DFT results

Within r2SCAN+rVV10 on r2SCAN geometries, cleavage through a sheet of interstitial B in the (0001) plane of Ru (space group P63/mmc) (3.95 B per nm² or 1 per 4 primitive cells of the plane, neutral cell, cut between atomic planes 2.13 Å apart) (remark: not checked against measurements) is found to have a change in rigid work of separation per B atom relative to the pure crystal of -0.62 eV, a maximum traction under rigid separation (estimated at the r2SCAN peak-traction opening) of 40.3 GPa and a peak traction change Δσ<sub>max</sub>/σ<sub>max</sub>,0 relative to the pure crystal (estimated at the r²SCAN peak opening) of -4.1 %.